At the RPBE at r²SCAN's lattice level, the complex formed by Li replacing Ga and In replacing Ga in alpha-gallium mononitride (charge -2, Cs symmetry, local vibrational mode: the 2nd highest of 9, mostly of atoms other than the defect's Li) (remark: may lie within the host's longitudinal optical band) shows a harmonic vibrational frequency of 738 cm-1.
According to LDA, a bilayer of α-In2Se3-type Al2Se3, top layer fourfold side down and bottom layer fourfold side up, sliding from AcBbA BcCaB to AcBbA CaAbC stacking (registry given bottom first, anions in caps) (remark: the same calculation in r2SCAN+rVV10 missed its lab check) has a shear domain wall width (Frenkel-Kontorova model) of 4.84 nm.
According to r²SCAN, aluminium nitride (AlN) (#216) (pure shear stress on the (111) plane in the [1-10] direction) has a smallest aluminum–nitrogen separation at maximum stress between atoms that were neighbours at zero strain of 1.88 Å and a length of the longest original Al–N bond at the stress maximum of 1.92 Å.
At the binary-encounter-Bethe (BEB) theory on G0W0 levels//ωB97X-D3(BJ) level, gaseous OsCl3 (name: osmium trichloride) (remark: not checked against measurements) shows a Maxwellian electron-impact ionization rate coefficient at Te = 2 eV of 4.2e-16 m³/s, a Maxwellian electron-impact ionization rate coefficient at Te = 3 eV of 3.5e-15 m³/s, a Maxwellian electron-impact ionization rate coefficient at Te = 5 eV of 2.3e-14 m³/s and a Maxwellian electron-impact ionization rate coefficient at Te = 10 eV of 1.2e-13 m³/s.
At the r²SCAN level, Co diffusion via vacancies in zirconium(IV) carbide (ZrC) (#225) (substitutional on the C site, paired with a C vacancy, chemical potentials limited by the elemental phases or spontaneous vacancy formation, competing compounds neglected) (remark: this method missed its lab check; diffusion in real samples may be far faster) shows an activation energy for diffusion including vacancy formation in the zirconium-rich limit of 2.16 eV and an activation energy for diffusion including vacancy formation in the carbon-rich limit of 3.30 eV.
According to G0W0@ωB97X-D3(BJ)//ωB97X-D3(BJ), gaseous InCl2(OtBu) (name: (tert-butoxo)dichloroindium) (remark: not checked against measurements) has a binding energy of occupied level 2 counted down from the HOMO, degenerate levels counted once of 11.7 eV, a binding energy of occupied level 3 counted down from the HOMO, degenerate levels counted once of 11.9 eV, a binding energy of occupied level 4 counted down from the HOMO, degenerate levels counted once of 12.2 eV, a binding energy of occupied level 5 counted down from the HOMO, degenerate levels counted once of 12.6 eV, a binding energy of occupied level 6 counted down from the HOMO, degenerate levels counted once of 12.8 eV and a binding energy of occupied level 7 counted down from the HOMO, degenerate levels counted once of 13.3 eV.
At the PBEsol ΔSCF on r²SCAN+rVV10 geometries level, a Ni atom (in C3NiO3; bonded to 3 C, and to 3 Rh of the surface) of the adsorbed product of the step Ni(CO)4 → Ni(CO)3* + CO* on bare Rh(111) (coverage 1.01 per nm²) (remark: its lab check passed, but had no case like this; its calibration, in a metal, may not carry over; the product may have lower forms; less sure for a transition metal in a compound) shows a Ni 2p3/2 binding energy (referenced to the Fermi level, calibrated to one measured line) of 853.04 eV.
At the PBEsol on HSE06 geometries level, the complex formed by Al replacing Zr and Al replacing Hf in hafnium zirconate (HfZrO4) (#7) (polar orthorhombic phase, Hf and Zr in alternate (001) planes, charge -1, spin 1/2, about C1 symmetry, nucleus: Al with 6 O at 1.90 to 2.16 Å, part of the defect, 4.28 Å from the atom with the most spin) (remark: this charge is never the stable one; the isotropic part lacks core polarization) shows a ²⁷Al isotropic hyperfine coupling constant of -0.35 MHz and a ²⁷Al anisotropic hyperfine constant b (A∥ = a + 2b) of 0.18 MHz.
At the HSE06-D3(BJ)//r²SCAN+rVV10 level, the etch step (*NH)(*O)SiF2 + HCl(g) → (*NH)SiClF2 + *OH (HCl breaking the Si-O back bond; once the site has reacted with 1 HF) on NH2/OH/NH-terminated a-Si2N2O (1.7, 3.4 and 3.4 groups/nm², respectively) (Si centre, initial d(Si–F) = 1.58, 1.60 Å, d(Si–O) = 1.62 Å, d(Si–N) = 1.68 Å, breaking the bond initially 1.62 Å long, 1.18 nm² cell) (remark: r2SCAN+rVV10 missed its lab check on barriers; a higher saddle may lie on the way; its edge-sharing tetrahedra may be unusually reactive; one patch of a glass that a learned potential made; one site of one small amorphous model; the saddle covers only a later part of the step; the surface is metastable, as it has a lower form) shows a transition-state energy minus the sum of the isolated reactant energies of 1.07 eV.
According to r²SCAN, a Zn atom (bonded to 4 O; 2.91 Å from the defect) at interstitial H (charge +1; as a hydroxyl; nearest metals In at 2.5 Å, In at 2.6 Å, In at 2.7 Å, In at 2.8 Å and Zn at 2.9 Å) in non-crystalline In-Zn oxide of metal composition In:Zn = 5:1 (remark: not checked against measurements; a learned potential made the glass; without the cell's charged background, about 0.2 eV higher per unit of positive charge; with the core hole its sign may differ) has an initial-state chemical shift of the Zn 1s binding energy from its mean in the defect-free film of -0.18 eV and a Zn 1s binding energy shift in the initial-state approximation, relative to the same atom without the defect of 0.11 eV.
According to r²SCAN, the complex formed by P replacing Ge and Hf replacing Ge in quartz-type germanium(IV) oxide (defect charge of +1) has a Bader partial charge q on one oxygen atom lying 4.6 Å from the defect center of -1.25 e.
According to PBEsol on HSE06 geometries, the complex formed by interstitial Cr and a substitutional Au atom in diamond cubic elemental silicon (#227) (charge +1, spin 1, about C3v symmetry, nucleus: Si with 4 Si at 2.34 to 2.41 Å and 1 Cr at 2.50 Å, 2.5 Å from the atom with the most spin, mean of 3 alike) (remark: may be spin-contaminated; the isotropic part lacks core polarization) has an isotropic hyperfine interaction with the ²⁹Si nucleus of 14.9 MHz and a ²⁹Si dipolar hyperfine coupling T (A∥ = a_iso + 2T) of 1.99 MHz.
At the DD-PBE0 on HSE06 geometries level, Si replacing Al in theta-aluminum(III) oxide (charge 0, spin 1/2, on the Al site with 4 O at a mean 1.77 Å, about C1 symmetry, nucleus: Al with 6 O at 1.82 to 2.01 Å, 3.28 Å from the atom with the most spin) (remark: this charge is never the stable one) shows a ²⁷Al CQ of -5.22 MHz and a Voronoi spin population of the atom of 0.017 electrons.
At the LAK on r²SCAN geometries level, an O atom (neighbours Ga at 1.81 Å (which has 4 O), Ga at 1.83 Å (4 O), Ga at 1.90 Å (3 O); 3.01 Å from the defect) at an O vacancy with one H 2.6 Å away (charge -1; as H on metal; the missing O was bonded to 4 Ga; the metals nearest to the vacant site are Ga at 1.5 Å, Ga at 1.8 Å, Ga at 2.3 Å, Ga at 2.3 Å and Ga at 3.3 Å) in amorphous-phase Ga2O3 (remark: such values missed their lab check; a learned potential made the glass; metals trap two of the electrons) shows a C_Q(¹⁷O) of 5.30 MHz and an electric field gradient asymmetry parameter of 0.21.
According to HSE06 on r²SCAN geometries, an In atom (bonded to 5 O; 3.61 Å from the defect) at an O vacancy holding one H (charge -1; as H on metal; the missing O was bonded to 3 Ga; nearest metals Ga at 2.0 Å, Ga at 2.2 Å, Ga at 2.2 Å, Ga at 3.4 Å and In at 3.5 Å) in amorphous In-Ga oxide (In:Ga = 1:5) (remark: such values missed their lab check, which had only other elements; a learned potential made the glass; it may ionize in a larger cell; metals trap two of the electrons, and in HSE06 such forms are almost never as stable as charge +1) has an indium-115 quadrupolar coupling C_Q of -303 MHz.
According to PBEsol ΔSCF on r²SCAN+rVV10 geometries, a C atom (in C11H19O2; bonded to H and 2 C) of reacted 2,2,6,6-tetramethyl-3,5-heptanedione (enol) (split into C11H19O2 (on Mo) and H (on O)) on O-covered Mo(110) (0.50 ML, threefold sites, 2×1) (0.55 nm⁻² coverage) (remark: not checked against measurements; other products may be lower) has a core-level C 1s binding-energy shift (relative to C bonded to H and 2 C in gaseous Hthd, after adding the adsorbate-free surface's work function) of -0.61 eV.
At the HSE06+D3(BJ) level, an S vacancy near the interface of amorphous HfO2 on one-layer MoS2 (1.5 Å into the monolayer MoS2 from interface 1, total charge +2, reaction: H in the S vacancy + H on a nearby anion → the vacancy + H2) (remark: one path at one site in one model; the H2 is bound to the site; not checked against measurements) shows a ΔE‡ (forward) of 0.32 eV, a reverse activation energy of 0.10 eV and a reaction energy of 0.22 eV.
At the HISS level, the complex formed by interstitial H and a missing In atom in indium gallium zinc oxide (InGaZnO4) (#10) (cation-ordered structure, In site coordinated by 6 O, average distance 2.19 Å, total magnetic moment 1 μB for q = -1 and 0 μB for q = -2) (remark: such values missed their lab check) shows an emission linewidth at 0 K for electron capture by the -1 charge state of 0.53 eV.
According to r²SCAN+rVV10, the reaction O-InMe2* + MeOH → O-InMe(OMe)* + CH4 (co-reactant's ligand exchange; following O-H* + InMe3 → O-InMe2* + CH4; the grafted In is bonded to one O and one OH of the surface) on (101) face of α-cristobalite (SiO2) bearing 4.9 single silanols (≡Si–OH) per square nanometre (computational cell spanning 1.63 nm^2) has a TS bond length of the new In-O bond of 2.29 Å, a TS bond length of the new H-O bond of 1.63 Å, a TS bond length of the new H-C bond of 1.34 Å, an interatomic O-H distance at the TS for the shorter of two bonds that break of 1.00 Å, an interatomic O-H distance at the TS for the longer of two bonds that break of 1.32 Å and a TS bond length of the scissile In-C bond of 2.36 Å.
At the HSE06 level, a Si dangling bond (backed by three Si, a centre of the Pb family) near the interface of SiO2 on biaxially strained Si0.75Ge0.25(110) (in-plane lattice constant of Si) (0.9 Å into the Si0.75Ge0.25 from interface 1, total charge 0, reaction: Si-H + HF → Si-F + H2) (remark: one path at one site in one model; not checked against measurements) shows a ΔE‡ (forward) of 1.70 eV, a reverse activation energy of 2.26 eV and a reaction energy of -0.56 eV.
According to r²SCAN, an unsupported (010) film with a thickness of 1.24 nm, made of titanium disilicide (TiSi2) (#70) (a < b < c setting, 18 atomic layers, Si-terminated on both faces with the cut 0.72 Å above the next Ti layer, ordered H adlayer of 4.9 atoms/nm² on the top face, 300 K, current along [100], projected onto atomic spheres) has a relative contribution of atomic layer 6 from the top (silicon) to the ballistic conductance of 1.4 %, a relative contribution of atomic layer 7 from the top (silicon) to the ballistic conductance of 1.4 %, a relative contribution of atomic layer 8 from the top (titanium) to the ballistic conductance of 11.7 %, a relative contribution of atomic layer 9 from the top (silicon) to the ballistic conductance of 1.3 %, a relative contribution of atomic layer 10 from the top (silicon) to the ballistic conductance of 1.3 % and a relative contribution of atomic layer 11 from the top (titanium) to the ballistic conductance of 13.6 %.
At the optB88-vdW//rev-vdW-DF2 level, the reaction CH3CH2I* → CH2CH2I* + H* on Co(0001) (remark: the same calculation in rev-vdW-DF2 missed its lab check; the path may rise further; only an estimate, as no saddle converged; a reactant or product has no intact minimum; further bonds break past the saddle) shows an activation energy from the adsorbed reactant of 0.30 eV and a transition-state energy relative to the gas-phase reactant of -0.77 eV.
According to r²SCAN+rVV10//rev-vdW-DF2, the reaction Ni(CH2CHCH2)(CH2CHCH)* → Ni(CH2CHCH2)* + CH2CHCH* on Al-terminated NiAl(100) (remark: the same calculation in rev-vdW-DF2 missed its lab check) has an activation energy from the adsorbed reactant of 0.86 eV.
At the DD-PBE0 level, interstitial H in amorphous In-Al oxide (In:Al = 2:1) (remark: a learned potential made the glass; not checked against measurements; some of its traps are shallow in r2SCAN, and may ionise in a larger cell) shows a transition energy E(+1/-1), standard deviation over sites of 0.25 eV and a site-to-site variation (standard deviation) of the +1/-1 level, after any energetically favorable hop at each charge of 0.25 eV.